rhombohedral Pd<sub>3</sub>Pt<sub>5</sub> (R-3m, rhombohedral), neutral vacancy on the palladium sublattice, calculated in a cell of 32 atoms by GGA-PBEsol => density of states within about 0.4 eV of the Fermi level 1.538 states/eV per atom
tetragonal PbMg<sub>4</sub>P<sub>2</sub>As<sub>2</sub> (P4/mmm, tetragonal), neutral vacancy on the lead sublattice, calculated in a cell of 36 atoms by r²SCAN+rVV10 => density of states within about 0.4 eV of the Fermi level 0.512 states/eV per atom
(100)-oriented tetragonal Cd<sub>4</sub>MgS<sub>3</sub>Te<sub>2</sub> surface (I-4m2, tetragonal), 8.6 Å slab by HSE12s => calculated smallest direct gap 2.115 eV
(100)-oriented tetragonal Sr<sub>2</sub>As surface (I4/mmm, tetragonal), 9.5 Å slab by HSEsol (remark: doubtful: it includes the strain energy of another functional's geometry) => surface energy 0.42 J/m2
trigonal InCuLu (P31m, trigonal), zirconium-for-lutetium substitution, 1/9 substitution by r²SCAN => lattice constant a 7.383 Å, lattice constant c 3.739 Å, mean distance from the doped site to its 11 nearest neighbours 3.024 Å, change in volume per atom -0.926 %
trigonal Pt<sub>2</sub>RhRu<sub>3</sub> (P3m1, trigonal) by PET-MAD-S 1.6 (machine-learned potential) => bulk modulus 253 GPa
hexagonal NiLaGe (P6<sub>3</sub>/mmc, hexagonal), neutral vacancy on the lanthanum sublattice, calculated in a cell of 24 atoms by HSEsol => density of states within about 0.4 eV of the Fermi level 0.698 states/eV per atom
(10-10)-oriented trigonal Al<sub>2</sub>MoTi<sub>3</sub> surface (P-3m1, trigonal), 11.6 Å slab by HSE => calculated band gap 0.00 eV
(110)-oriented tetragonal AgYLaCa surface (P4mm, tetragonal), 5.1 Å slab by GGA-PBEsol => surface energy 0.77 J/m2
cubic Y<sub>2</sub>BaO<sub>4</sub> (Fd-3m, cubic) by M06-2X => calculated widest gap near the Fermi level 7.173 eV, calculated gap between filled and empty levels 7.173 eV
CaRhSn2, (001) film, about 15 Å thick by rVV10 (remark: doubtful) => density of states within about 0.2 eV of the Fermi level 0.454 states/eV per atom
InB3P4 (P-4m2) by MS2 => density of states within about 0.4 eV of the Fermi level 0.054 states/eV per atom
MoBaF<sub>6</sub>, (11-20) slab, ca. 11 Å thick, in the ordered crystal's own setting, outermost F sites occupied by H by GGA-PBEsol => height between the outermost atoms 10.19 Å, distance from a replaced site to the nearest atom of the rest of the film 1.748 Å
Sr2CaP4 (Fdd2), (010) surface, 8.6 Å film by r²SCAN => electron affinity 1.98 eV
Cs2TaBr6 (0001) (P-3m1), 12.5 Å film by LDA => work function 3.75 eV
Fe4Pd3Ni (C2/m), (010) surface, 6.8 Å film by SevenNet-0 (machine-learned potential) => surface energy 1.91 J/m2
trigonal Cu<sub>3</sub>Sc<sub>3</sub>SeS<sub>5</sub> (P31m, trigonal) by HSE => volume 18.9 Å³/atom
orthorhombic IrSc<sub>3</sub>O (Cmcm, orthorhombic), neutral vacancy on the scandium sublattice (15-fold site), vs. pure elements, 30 atoms/cell by MACE-MPA-0 (machine-learned potential) => formation energy 2.52 eV
YPd4Zn8 (C2/m) by SOGGA => density of states within about 0.4 eV of the Fermi level 0.441 states/eV per atom
Heusler NbCo2Al (Fm-3m), Ge substituting for Al, 1 in 8 by MACE-MPA-0 (machine-learned potential) => substitution energy 0.75 eV
tetragonal NiIrSi (P4/nmm, tetragonal), neutral silicon-on-nickel antisite defect, calculated in a cell of 24 atoms by BLYP => density of states within about 0.4 eV of the Fermi level 0.582 states/eV per atom
CoRh, (110) slab, slab thickness ca. 9 Å, Miller indices {100} in the underlying cubic lattice, Nb substitution at the outermost Co positions by r²SCAN => net magnetic moment 0.75 μB/atom
BaRhPd2Ga4 (R-3m) by GAM => density of states within about 0.2 eV of the Fermi level 0.507 states/eV per atom
rhombohedral Ta<sub>2</sub>NbTi<sub>2</sub>C<sub>5</sub> (R-3m, rhombohedral), magnesium-for-titanium substitution, 1/8 substitution by HSE (remark: doubtful: it includes the strain energy of another functional's geometry) => substitution energy 3.67 eV
MgZnSi2O6 (C2/c) by HSE => calculated band gap 6.00 eV
monoclinic Zn<sub>2</sub>Cd<sub>3</sub>Te<sub>4</sub>Se (Cm, monoclinic) by r²SCAN => hole mass (harmonic mean over directions) 0.227 m_e, shear modulus (Hill average) 17.78 GPa, Young's modulus (Hill average) 47.19 GPa, energy of mixing from Cd3Zn2Se5 and Cd3Zn2Te5 in the Cm structure 13.82 meV/atom, Poisson's ratio (Hill average) 0.327, longitudinal speed of sound in a polycrystal 3.496 km/s
orthorhombic Cr<sub>3</sub>CN (Cmcm, orthorhombic), oxygen-for-nitrogen substitution, 1/6 substitution by HSE => density of states within about 0.4 eV of the Fermi level 0.404 states/eV per atom
CrAl3 (P63/mmc), (0001) surface, 4.5 Å film by r²SCAN => density of states within about 0.2 eV of the Fermi level 0.579 states/eV per atom, spin polarisation near the Fermi level -38.28 %, largest spin moment on one atom 3.588 μB
(110)-oriented cubic InZnAuSc surface (F-43m, cubic), 11.7 Å slab by MVS => work function 4.33 eV
triclinic BiK<sub>3</sub>O<sub>4</sub> (P-1, triclinic), neutral oxygen self-interstitial, calculated in a cell of 32 atoms by r²SCAN+D3(BJ) => calculated widest gap near the Fermi level 1.522 eV, calculated gap between filled and empty levels 1.522 eV
cubic AlY<sub>3</sub>N (Pm-3m, cubic), silicon-for-aluminum substitution, 1/8 substitution by optB88-vdW (remark: doubtful: it includes the strain energy of another functional's geometry) => substitution energy 0.04 eV
Sn3TeSe3 (P21/m), (001) surface, 11.6 Å film by LDA (remark: doubtful) => density of states within about 0.2 eV of the Fermi level 0.486 states/eV per atom